Computed values

| crystal | symmetry | case | functional | remark | result |
|---|---|---|---|---|---|
| triclinic In$_6$P$_2$As$_3$Sb | P1 | - | HSE06 | - | calculated max. energy gap near E$_F$ 0.250 eV; calculated energy gap between occupied and unoccupied states 0.250 eV |
| monoclinic CuCo$_2$VZr$_2$ | C2/m | - | HSE06 | - | ΔH$_f$ 0.06 eV/atom |
| monoclinic Al$_3$In$_4$As$_6$Sb | Cm | neutral vacancy on the arsenic sublattice (site 3 of 6), 42-atom cell | r²SCAN | doubtful: the moment doesn't fit the electron count, so bands are partly filled on this k-mesh | calculated energy gap between occupied and unoccupied states 0.000 eV |
| Hf6Zr2N | Fm-3m | - | PBEsol | - | density of electronic states g(E) within roughly 0.2 eV on either side of the Fermi level 1.024 states/eV per atom; Voigt–Reuss–Hill shear modulus 52.90 GPa; Young's modulus (Voigt–Reuss–Hill average) 138.9 GPa; elastic stiffness c11 164.9 GPa; elastic stiffness c12 103.5 GPa; elastic stiffness c44 76.16 GPa |
| Hf5CN4 | I4/mmm | - | LDA (VWN) | - | density of electronic states g(E) within roughly 0.2 eV on either side of the Fermi level 0.279 states/eV per atom |
| hexagonal Mo$_3$BaTe$_3$(0001) | P6$_3$/m | 6.8 Å film | HSE06 | doubtful: it includes the strain energy of another functional's geometry | surface energy γ 0.78 J/m² |
| UTcC2 | Pnma | N substituting for C (next to 2 Tc and 4 U), 6.25% N | PBEsol | - | density of electronic states g(E) within roughly 0.4 eV on either side of the Fermi level 1.185 states/eV per atom |
| monoclinic Sr$_2$GeAs$_2$ | P2$_1$/c | - | HSEsol | - | onset energy of strong light absorption (abs. coeff. 10/μm) 1.606 eV; power reflection coefficient at 589 nm 34.73 %; extinction coefficient at 589 nm 1.072; refractive index n (λ = 193 nm) 1.504; extinction coefficient at 193 nm 2.047 |
| orthorhombic Ga$_3$N$_2$P(100) | Imm2 | 6.8 Å film | BEEF-vdW | - | calculated E$_g$ 1.51 eV |
| tetragonal Cu$_2$AgPd$_3$ | P4/mmm | - | r²SCAN | - | density of electronic states g(E) within roughly 0.4 eV on either side of the Fermi level 0.944 states/eV per atom |
| orthorhombic Ag$_2$Zn$_2$Cd$_6$Sr | Amm2 | - | r²SCAN | - | D$_{calc}$ 7.711 g/cm^3; nearest-neighbor distance averaged over all atoms 2.815 Å; lattice parameter a 4.539 Å; b 7.713 Å; c-axis lattice parameter 13.64 Å; mean bond length at the Zn site for 8-fold coordination 2.830 Å |
| tetragonal Ag$_2$NaCl$_3$(001) | I4/mmm | 16.4 Å film | MACE-MPA-0 (machine-learned potential) | - | surface energy γ 0.12 J/m² |
| hexagonal ZnIrLa(11$\bar{2}$0) | P$\bar{6}$m2 | 10.8 Å film | r²SCAN+D3(BJ)-ATM+SOC | - | WF 3.36 eV |
| hexagonal Y$_3$Ca | P6$_3$/mmc | - | r²SCAN | - | density of electronic states g(E) within roughly 0.4 eV on either side of the Fermi level 1.801 states/eV per atom |
| rhombohedral Ga$_2$NiBa(10$\bar{1}$0) | R$\bar{3}$m | 7.2 Å film | HSE06 | - | density of electronic states g(E) within roughly 0.2 eV on either side of the Fermi level 0.550 states/eV per atom |
| rhombohedral PdCa$_4$O$_6$ | R$\bar{3}$c | substitutional lanthanum on the calcium site (6-fold site), 1 in 16 | HSE06 | - | calculated max. energy gap near E$_F$ 2.142 eV; calculated energy gap between occupied and unoccupied states 0.445 eV; cell spin magnetic moment 1 μB; maximum site-projected spin moment 0.268 μB |
| Zr2TiGe2 | P4/mbm | - | mBEEF | - | density of electronic states g(E) within roughly 0.4 eV on either side of the Fermi level 0.835 states/eV per atom |
| orthorhombic FeCr$_2$ | Fmmm | - | SevenNet-0 (machine-learned potential) | - | softest optical mode frequency at q = 0 (negative if unstable) 99.39 1/cm |
| triclinic Nb$_3$Ta$_5$O$_{12}$ | P1 | - | SevenNet-l3i5+D3(BJ) (machine-learned potential) | - | atomic volume 13.8 Å³ per atom |
| orthorhombic Hf$_2$O | Pnnm | substitutional chlorine on the oxygen site, 1 in 8 | r²SCAN | doubtful | substitutional energy 5.03 eV |
| orthorhombic Au$_3$LaSr(001) | Cmcm | 6.9 Å film | r²SCAN+rVV10 | - | WF 3.21 eV |
| VCo2NiSi5 | Imm2 | - | SevenNet-0 (machine-learned potential) | - | Voigt–Reuss–Hill shear modulus 33.05 GPa; Young's modulus (Voigt–Reuss–Hill average) 93.23 GPa; Poisson's ratio from the Hill-averaged bulk and shear moduli 0.410; longitudinal wave velocity of the polycrystalline aggregate 6.466 km/s; isotropic aggregate V$_S$ 2.521 km/s; θ$_D$ from the mean sound velocity 361.4 K |
| ZrNiInSe3 | Cmcm | neutral Ni vacancy, 36-atom cell, from the pure elements | r²SCAN | - | E$_f$ 0.46 eV |
| monoclinic P$_2$Se | P2$_1$/m | substitutional sulfur on the selenium site, 1 in 8 | r²SCAN+D3(BJ) | - | lattice parameter a 5.253 Å; b 3.366 Å; c-axis lattice parameter 7.425 Å; doped-site bond distance d$_{avg}$, averaged over the 2 nearest neighbours 2.166 Å; relative variation of the volume per atom -0.780 % |